r2SCAN+rVV10 run on Sc-doped m-Hf₀.₅Zr₀.₅O₂ (P21/c), 12.5 cat% Sc, with 3.12% compensating O vacancies, clamped to the polar phase's (001) plane at 0% biaxial strain, in its own lowest orientation, one quasi-random Hf14Zr14Sc4O62 cell (remark: not checked against measurements) finished: shortest pseudocubic lattice parameter = 5.044 angstrom, intermediate pseudocubic lattice parameter = 5.216 angstrom, longest cell edge in the pseudocubic setting = 5.280 angstrom
r2SCAN+rVV10 run on non-polar orthorhombic (Pbcn) Hf0.5Zr0.5O2 with Ga on 12.5% of the cation sites and Ta on 12.5% of the cation sites, stress-free, one quasi-random Hf12Zr12Ga4Ta4O64 cell (remark: not checked against measurements) finished: shortest pseudocubic lattice parameter = 4.884 angstrom, intermediate pseudocubic lattice parameter = 5.135 angstrom, longest cell edge in the pseudocubic setting = 5.647 angstrom
DFT-r2SCAN run on Sm-doped m-Hf₀.₅Zr₀.₅O₂ (P21/c), 12.5 cat% Sm, with 3.12% compensating O vacancies, stress-free, one quasi-random Hf14Zr14Sm4O62 cell (remark: not checked against measurements) finished: shortest pseudocubic lattice parameter = 5.191 angstrom, intermediate pseudocubic lattice parameter = 5.243 angstrom, longest cell edge in the pseudocubic setting = 5.348 angstrom
r2SCAN+rVV10 run on P21/c monoclinic phase of ZrO₂ with Si dopants occupying 6.25% of cation sites, clamped to the polar phase's (001) plane at -3% biaxial strain, in its own lowest orientation, one quasi-random Zr30Si2O64 cell (remark: not checked against measurements) finished: shortest pseudocubic lattice parameter = 4.897 angstrom, intermediate pseudocubic lattice parameter = 5.147 angstrom, longest cell edge in the pseudocubic setting = 5.429 angstrom
r2SCAN+rVV10 run on Ga-doped m-Hf₀.₅Zr₀.₅O₂ (P21/c), 6.25 cat% Ga, with 1.56% compensating O vacancies, clamped to the polar phase's (111) plane at +2% biaxial strain, in its own lowest orientation, one quasi-random Hf15Zr15Ga2O63 cell (remark: not checked against measurements) finished: shortest pseudocubic lattice parameter = 4.953 angstrom, intermediate pseudocubic lattice parameter = 5.120 angstrom, longest cell edge in the pseudocubic setting = 5.284 angstrom
DFT-PBEsol run on Pb-doped antipolar orthorhombic Pbca ZrO₂ with 6.25% Pb on the cation sites and 3.12% charge-compensating O vacancies on the O sites, stress-free, one quasi-random Zr30Pb2O62 cell (remark: not checked against measurements) finished: shortest pseudocubic lattice parameter = 5.008 angstrom, intermediate pseudocubic lattice parameter = 5.114 angstrom, longest cell edge in the pseudocubic setting = 5.275 angstrom
r2SCAN+rVV10 run on P21/c-Hf₀.₅Zr₀.₅O₂, clamped to the polar phase's (111) plane at -1% biaxial strain, in its own lowest orientation, one quasi-random Hf16Zr16O64 cell (remark: not checked against measurements; the monoclinic phase is strongly distorted) finished: shortest pseudocubic lattice parameter = 5.056 angstrom, intermediate pseudocubic lattice parameter = 5.168 angstrom, longest cell edge in the pseudocubic setting = 5.373 angstrom
r2SCAN+rVV10 run on t-phase ZrO₂ (space group P42/nmc), clamped to the polar phase's (011) plane at -3% biaxial strain, in its own lowest orientation (remark: not checked against measurements) finished: shortest pseudocubic lattice parameter = 5.070 angstrom, intermediate pseudocubic lattice parameter = 5.113 angstrom, longest cell edge in the pseudocubic setting = 5.198 angstrom